When an Al dopant on a Co site (Al<sub>Co</sub>) in CsCl-type cobalt monosilicide (1/16 substitution) is calculated with PBEsol+DMFT, the largest local d moment surviving at long times in the paramagnet is 0.248 Bohr magnetons and the maximum equal-time d-shell moment is 1.319 Bohr magnetons.

When a neutral S antisite on the Sn site (S<sub>Sn</sub>) (site 1 of 4) in ordered SnS<sub>1.75</sub>Te<sub>0.25</sub> [Pm, #6] (pure-element reservoirs, 24-atom supercell) is calculated with rVV10, the energy of formation is 2.1 eV.

When an Au dopant on an Ag site (Au<sub>Ag</sub>) in AgSnBi [F-43m, #216] (doped with 12.5% gold) is calculated with GGA-PBEsol, the density of states N(E) averaged over approximately E<sub>F</sub> ± 0.4 eV is 0.386 states/eV per atom.

When AgGe2AsP2 [Cc] is calculated with GGA-PBEsol, the heat of formation is 0.0 eV per atom.